{"formula": "orthorhombic Mn5As", "sg": "Cmmm", "xc": "r2SCAN", "L*": 75, "CIELAB a*": 4, "yellowness (b*)": 1, "CIELAB chroma": 4}
{"formula": "Ti5Ir", "sg": "Cmmm", "xc": "r2SCAN", "B0 [GPa]": 137}
{"formula": "cubic Cs2CaSnBr6", "sg": "Fm-3m", "xc": "r²SCAN+rVV10", "Br NQR frequency ν_NQR (highest line) [MHz]": 51.8}
{"formula": "rhombohedral Rb4K3LiBr8", "sg": "R-3m", "xc": "r²SCAN+rVV10", "E_form [eV per atom]": -1.91}
{"formula": "Na2CuPS4", "sg": "I-4", "xc": "HSE06", "calculated smallest valence-to-conduction band separation at the same k-point [eV]": 3.46, "bandgap calculated with spin–orbit coupling (SOC) [eV]": 3.37}
{"formula": "cubic Cs2BaNpO6", "sg": "Fm-3m", "xc": "r2SCAN", "distance between the nearest neptunium and oxygen atoms [angstrom]": 1.99, "distance between the nearest barium and oxygen atoms [angstrom]": 2.64, "distance between the nearest cesium and oxygen atoms [angstrom]": 3.29}
{"formula": "trigonal BaSr8Ca3", "sg": "P-31m", "xc": "r2SCAN", "saturation magnetisation μ_0M_s [T]": 0.029, "degree of spin polarisation at the Fermi energy [%]": -34}
{"formula": "rhombohedral K4Ce3PaS8", "sg": "R-3m", "xc": "r²SCAN+rVV10", "distance between the nearest protactinium and sulfur atoms [angstrom]": 2.80, "distance between the nearest cerium and sulfur atoms [angstrom]": 2.87, "distance between the nearest potassium and sulfur atoms [angstrom]": 3.18}
{"formula": "MnCo4Zn2", "sg": "Cmmm", "xc": "r2SCAN", "400–700 nm absorption cross section per volume of a sphere in water in the small-particle limit [μm²/μm³]": 16, "700–1350 nm absorption cross section per volume of a sphere in water in the small-particle limit [μm²/μm³]": 4.9}
{"formula": "monoclinic TlAgScBr6", "sg": "C2", "xc": "HSE06", "calculated E_gap [eV]": 0.71}
{"formula": "orthorhombic Ni2PdZn8", "sg": "Cmmm", "xc": "r2SCAN", "real permittivity ε′ at 633 nm": -9.6, "imaginary part of the dielectric function at 633 nm": 11}
{"formula": "LaEuCuO4", "sg": "I4mm", "xc": "r²SCAN+U", "distance between the nearest copper and oxygen atoms [angstrom]": 1.97, "distance between the nearest europium and oxygen atoms [angstrom]": 2.32, "distance between the nearest lanthanum and oxygen atoms [angstrom]": 2.35}
{"formula": "orthorhombic AgS", "sg": "Cmcm", "xc": "r2SCAN", "4d-projected local density of states at the Fermi level per eV per silver atom": 0.16, "3p-projected local density of states at the Fermi level per eV per sulfur atom": 0.42}
{"formula": "orthorhombic ScZr2Au3", "sg": "Cmmm", "xc": "r2SCAN", "average Sc Bader charge [e]": 1.66, "average Zr Bader charge [e]": 1.55, "average Au Bader charge [e]": -1.59}
{"formula": "triclinic Cs2CdCr4O14·2H2O", "sg": "P-1", "xc": "r²SCAN with spin–orbit coupling", "valence-band spin splitting [meV]": 0.00, "spin-splitting parameter α of the valence band [eV Å]": 0.00, "conduction band spin-splitting energy [meV]": 0.00, "conduction-band spin-splitting coefficient α [eV Å]": 0.00}
{"formula": "orthorhombic V3Ru7", "sg": "Immm", "xc": "r2SCAN", "distance between the nearest vanadium and ruthenium atoms [angstrom]": 2.41, "Ru–Ru nearest-neighbor distance [angstrom]": 2.65}
{"formula": "tetragonal LaTiIr2Zn", "sg": "I-4m2", "xc": "r2SCAN", "distance between the nearest iridium and zinc atoms [angstrom]": 2.57, "distance between the nearest titanium and iridium atoms [angstrom]": 2.57, "distance between the nearest lanthanum and iridium atoms [angstrom]": 3.18}
{"formula": "Rb6MgO4", "sg": "P63mc", "xc": "r2SCAN", "Rb 4p orbital occupancy per atom": 6.0, "occupied Rb 4p band center relative to the valence band maximum [eV]": -11.10, "O 2p orbital occupancy per atom": 5.5, "occupied O 2p band center relative to the valence band maximum [eV]": -0.66}
{"formula": "Li4PdHfO6", "sg": "C2", "xc": "r²SCAN shifted to the HSE06 gap", "E_onset (direct absorption, α = 1/μm) [eV]": 3.79, "calculated energy difference ΔE (absorption onset minus band gap) [eV]": 0.24, "E_onset (direct absorption, α = 10/μm) [eV]": 3.95, "α_dir(589 nm) [per μm]": 0.00, "ideal PCE at 0.5 μm absorber thickness (direct transitions only) [%]": 0.3}
{"formula": "monoclinic LaCrO4Cl", "sg": "C2/m", "xc": "r²SCAN shifted to the HSE06 gap", "b-axis refractive index at 589 nm": 2.01, "index of refraction for c-polarized light (589 nm)": 2.15, "n(589 nm) for E ⊥ bc": 2.19}
{"formula": "orthorhombic NbCoSi", "sg": "Pnma", "xc": "r2SCAN", "interband part of Im ε(ω) at a photon energy of 0.5 eV": 36, "interband part of Im ε(ω) at a photon energy of 0.75 eV": 35, "interband part of Im ε(ω) at a photon energy of 1 eV": 38, "interband part of Im ε(ω) at a photon energy of 1.25 eV": 44, "interband part of Im ε(ω) at a photon energy of 1.5 eV": 33, "interband part of Im ε(ω) at a photon energy of 2 eV": 26}
{"formula": "rhombohedral Ce3PuO8", "sg": "R-3m", "xc": "r2SCAN", "volume [A^3/atom]": 13.3}
{"formula": "orthorhombic LaY2Pt", "sg": "Pnma", "xc": "r2SCAN", "Pt 5d orbital occupancy per atom": 8.9, "mean energy of the filled platinum 5d states measured from the Fermi level [eV]": -3.77}
{"formula": "orthorhombic HfAuZn3", "sg": "Pnma", "xc": "r2SCAN", "unscreened Drude plasma frequency ħω_p [eV]": 3.55, "minimum unscreened ħω_p over polarizations [eV]": 2.73, "position of the lowest plasmon resonance [eV]": 12.67, "LSPR quality factor −ε′/ε″ (λ = 633 nm)": 0.07, "solar absorptance at zero transmittance [%]": 38, "visible transmittance T_vis at a film thickness of 10 nm [%]": 18}